Computed values

When thiogallate-type CdAl₂S₄ is calculated with GGA-PBE, the static relative permittivity is 8.2.

We ran r²SCAN on ordered GaP₀.₅As₀.₅ [No. 31] (ε_biax = -2% in the (001) plane) and found that its static relative permittivity is 12.1.

We ran GGA-PBEsol on SrTaSbO₆ [No. 216] and found that its static relative permittivity is 24.4.

When Sn₂ZrS₆ [No. 164] is calculated with PBE+D3(BJ), the static relative permittivity is 22.1.

When Li₃SrScTe₄ [No. 215] is calculated with GGA-PBE, the static relative permittivity is 9.8.

We ran GGA-PBEsol on ZnSiN₂ [No. 160] (remark: doubtful) and found that its static relative permittivity is 10.8.

We ran r²SCAN on Sc2GaN3 [P-3m1] and found that its static relative permittivity is 43.8.

We ran GGA-PBEsol on 3C-SiC [F-43m] (+4.5% biaxial strain in the (001) plane) and found that its static relative permittivity is 10.9. Experimentally, unstrained SiC (3C, F-43m) has a static permittivity of 9.7 (300 K).

When SrMg2P2 [P-3m1] is calculated with GGA-PBE, the static relative permittivity is 14.5.

When MgZn4O5 [C2/m] (-1.5% biaxial strain in the (001) plane, other dimensions held) is calculated with GGA-PBEsol, the static relative permittivity is 19.2.

We ran GGA-PBE on Al₄P₂AsSb [No. 25] (at 1.5 GPa) (remark: doubtful) and found that its static relative permittivity is 11.5.

When Na₃PaF₈ [No. 139] (uniaxial strain ε = -1.2% along [001]) is calculated with GGA-PBEsol, the static relative permittivity is 6.6.

We ran GGA-PBEsol on ordered Sn₀.₂₅Si₀.₇₅C [No. 215] (uniaxial strain ε = -1.2% along [111]) and found that its static relative permittivity is 11.6.

When anatase-type SnO2 [I41/amd] (+2.4% biaxial strain in the (001) plane) is calculated with r²SCAN, the static relative permittivity is 9.5. Measurements on unstrained SnO2 (P42/mnm) find a static permittivity of 9 (ceramic).

We ran GGA-PBEsol on chalcopyrite MgSiAs₂ (remark: doubtful) and found that its static relative permittivity is 12.5.

When ScInO3 [P63/mmc] is calculated with GGA-PBEsol, the static relative permittivity is 16.2.

We ran GGA-PBE on ordered Sn₀.₇₅Si₀.₂₅C [No. 215] and found that its static relative permittivity is 13.6.

We ran GGA-PBEsol on Sn2GeSiO8 [Cmmm] (-1% biaxial strain in the (010) plane) and found that its static relative permittivity is 13.1.

We ran GGA-PBEsol on YAlN₂ [No. 12] and found that its static relative permittivity is 13.2.

We ran GGA-PBEsol on CaZnO₂ [No. 160] and found that its static relative permittivity is 9.9.

We ran DFT-LDA on AlB₂N₃ [No. 186] and found that its static relative permittivity is 8.8.

We ran GGA-PBE on InAl₂P₃ [No. 156] (uniaxial strain ε = +2% along [11̄00]) and found that its static relative permittivity is 11.6.

When AlInO₃ [No. 148] is calculated with GGA-PBEsol, the static relative permittivity is 12.1.

When Cs2PtCl6 [Fm-3m] (-0.75% uniaxial strain along [001]) is calculated with GGA-PBE, the static relative permittivity is 6.0.